Relaxed structures from a DFT study of atomic Ni adsorbed on Si-terminated NiSi2(111) precovered with 7.8 Si per nm²

They can include metastable forms and reference structures, such as a clean host or a free molecule. Learned potentials proposed many of the starting structures, and made any amorphous part.

A slab (Ni37Si81), relaxed in rev-vdW-DF2 with the first 54 atoms held:
118
Lattice="11.5344 0 0 -5.7672 9.9891 0 0 0 27.5" pbc="T T F"
Si 0 2.22 6
Si 3.845 2.22 6
Si 7.69 2.22 6
Si -1.922 5.55 6
Si 1.922 5.55 6
Si 5.767 5.55 6
Si -3.845 8.879 6
Si 0 8.879 6
Si 3.845 8.879 6
Ni 1.922 1.11 6.785
Ni 5.767 1.11 6.785
Ni 9.612 1.11 6.785
Ni 0 4.44 6.785
Ni 3.845 4.44 6.785
Ni 7.69 4.44 6.785
Ni -1.922 7.769 6.785
Ni 1.922 7.769 6.785
Ni 5.767 7.769 6.785
Si 0 0 7.57
Si 3.845 0 7.57
Si 7.69 0 7.57
Si -1.922 3.33 7.57
Si 1.922 3.33 7.57
Si 5.767 3.33 7.57
Si -3.845 6.659 7.57
Si 0 6.659 7.57
Si 3.845 6.659 7.57
Si 1.922 1.11 9.139
Si 5.767 1.11 9.139
Si 9.612 1.11 9.139
Si 0 4.44 9.139
Si 3.845 4.44 9.139
Si 7.69 4.44 9.139
Si -1.922 7.769 9.139
Si 1.922 7.769 9.139
Si 5.767 7.769 9.139
Ni 0 0 9.924
Ni 3.845 0 9.924
Ni 7.69 0 9.924
Ni -1.922 3.33 9.924
Ni 1.922 3.33 9.924
Ni 5.767 3.33 9.924
Ni -3.845 6.659 9.924
Ni 0 6.659 9.924
Ni 3.845 6.659 9.924
Si 0 2.22 10.709
Si 3.845 2.22 10.709
Si 7.69 2.22 10.709
Si -1.922 5.55 10.709
Si 1.922 5.55 10.709
Si 5.767 5.55 10.709
Si -3.845 8.879 10.709
Si 0 8.879 10.709
Si 3.845 8.879 10.709
Si -1.882 3.311 12.283
Si 1.94 3.32 12.285
Si 5.813 3.308 12.287
Si -3.797 6.632 12.282
Si 0.037 6.634 12.283
Si 3.858 6.642 12.271
Si -5.745 9.987 12.271
Si -1.881 9.961 12.287
Si 1.948 9.974 12.276
Ni 3.88 2.199 13.017
Ni 5.794 5.541 13.015
Ni -3.824 8.86 13.015
Ni 3.862 8.869 13.019
Ni 0.022 2.205 13.076
Ni 7.743 2.193 13.089
Ni -1.869 5.518 13.083
Ni 1.946 5.538 13.076
Ni 0.05 8.846 13.089
Si 1.951 1.095 13.818
Si 5.802 1.09 13.843
Si 3.872 4.422 13.818
Si 7.714 4.429 13.823
Si -1.901 7.753 13.823
Si 5.788 7.757 13.817
Si 9.66 1.095 13.956
Si 0.05 4.411 13.958
Si 1.959 7.735 13.956
Si 3.873 8.863 15.301
Si 3.874 2.203 15.364
Si 5.767 5.549 15.369
Si -3.845 8.879 15.37
Si 0.045 2.197 15.494
Si 7.772 2.177 15.497
Si -1.843 5.503 15.478
Si 1.965 5.522 15.493
Si 0.078 8.829 15.497
Ni 1.999 1.087 16.098
Ni 5.782 1.101 16.13
Ni 3.902 4.384 16.098
Ni 7.677 4.455 16.102
Ni 5.813 7.743 16.114
Ni -1.942 7.772 16.102
Ni 9.652 1.112 16.308
Ni 0.042 4.416 16.313
Ni 1.941 7.733 16.308
Si 5.792 3.315 16.916
Si -3.84 6.656 16.922
Si -1.897 9.974 16.916
Si -1.912 3.336 17.109
Si 0 6.647 17.109
Si 1.976 3.299 17.233
Si 1.931 9.984 17.24
Si 0.136 0.031 17.273
Si 3.886 6.526 17.272
Ni 3.943 8.823 17.51
Si 5.91 1.028 18.512
Si 1.928 1.128 18.517
Si 7.86 4.348 18.467
Si 3.832 4.426 18.517
Si -1.757 7.668 18.467
Si 5.815 7.742 18.524
Si 5.896 3.277 19.413
Si -3.711 6.583 19.442
Si -1.812 9.905 19.413

A slab (Ni37Si81), relaxed in rev-vdW-DF2 with the first 54 atoms held:
118
Lattice="11.5344 0 0 -5.7672 9.9891 0 0 0 27.5" pbc="T T F"
Si 0 2.22 6
Si 3.845 2.22 6
Si 7.69 2.22 6
Si -1.922 5.55 6
Si 1.922 5.55 6
Si 5.767 5.55 6
Si -3.845 8.879 6
Si 0 8.879 6
Si 3.845 8.879 6
Ni 1.922 1.11 6.785
Ni 5.767 1.11 6.785
Ni 9.612 1.11 6.785
Ni 0 4.44 6.785
Ni 3.845 4.44 6.785
Ni 7.69 4.44 6.785
Ni -1.922 7.769 6.785
Ni 1.922 7.769 6.785
Ni 5.767 7.769 6.785
Si 0 0 7.57
Si 3.845 0 7.57
Si 7.69 0 7.57
Si -1.922 3.33 7.57
Si 1.922 3.33 7.57
Si 5.767 3.33 7.57
Si -3.845 6.659 7.57
Si 0 6.659 7.57
Si 3.845 6.659 7.57
Si 1.922 1.11 9.139
Si 5.767 1.11 9.139
Si 9.612 1.11 9.139
Si 0 4.44 9.139
Si 3.845 4.44 9.139
Si 7.69 4.44 9.139
Si -1.922 7.769 9.139
Si 1.922 7.769 9.139
Si 5.767 7.769 9.139
Ni 0 0 9.924
Ni 3.845 0 9.924
Ni 7.69 0 9.924
Ni -1.922 3.33 9.924
Ni 1.922 3.33 9.924
Ni 5.767 3.33 9.924
Ni -3.845 6.659 9.924
Ni 0 6.659 9.924
Ni 3.845 6.659 9.924
Si 0 2.22 10.709
Si 3.845 2.22 10.709
Si 7.69 2.22 10.709
Si -1.922 5.55 10.709
Si 1.922 5.55 10.709
Si 5.767 5.55 10.709
Si -3.845 8.879 10.709
Si 0 8.879 10.709
Si 3.845 8.879 10.709
Si -1.874 3.302 12.28
Si 1.943 3.317 12.277
Si 5.815 3.305 12.285
Si -3.8 6.631 12.285
Si 0.045 6.631 12.281
Si 3.864 6.648 12.28
Si -5.746 9.978 12.277
Si -1.88 9.965 12.275
Si 1.969 9.964 12.281
Ni 3.875 2.198 13.011
Ni 5.795 5.534 13.021
Ni -3.811 8.864 13.011
Ni 0.033 2.201 13.071
Ni 7.75 2.186 13.077
Ni -1.863 5.514 13.077
Ni 1.951 5.531 13.076
Ni 0.048 8.851 13.061
Ni 3.875 8.864 13.076
Si 1.955 1.091 13.828
Si 5.798 1.095 13.805
Si 3.874 4.413 13.814
Si 7.725 4.42 13.809
Si -1.894 7.75 13.805
Si 5.805 7.757 13.814
Si 9.671 1.084 13.947
Si 0.052 4.402 13.947
Si 1.964 7.745 13.904
Si 3.851 2.214 15.362
Si 5.788 5.537 15.375
Si 0.054 8.848 15.439
Si -3.837 8.876 15.362
Si 0.049 2.192 15.486
Si 7.783 2.165 15.472
Si -1.829 5.496 15.472
Si 1.957 5.522 15.478
Si 3.886 8.863 15.478
Ni 1.988 1.072 16.121
Ni 5.763 1.118 16.081
Ni 3.898 4.404 16.11
Ni 7.7 4.434 16.086
Ni 5.825 7.741 16.11
Ni -1.932 7.769 16.081
Ni 1.926 7.767 16.227
Ni 9.665 1.073 16.303
Ni 0.058 4.412 16.303
Si 5.803 3.317 16.898
Si -3.816 6.635 16.897
Si -1.889 9.97 16.911
Si 3.861 6.65 16.963
Si -1.889 3.31 17.104
Si 0.034 6.649 17.072
Si 1.948 9.965 17.072
Si 1.991 3.282 17.215
Si -5.692 9.954 17.215
Si 5.982 0.947 18.437
Si -1.674 7.665 18.437
Si 1.94 1.1 18.515
Si 3.908 4.307 18.52
Si 7.888 4.324 18.453
Si 5.913 7.78 18.52
Ni 4.248 6.427 19.073
Si 5.963 3.164 19.382
Si -3.604 6.572 19.382
Si -1.734 9.88 19.404
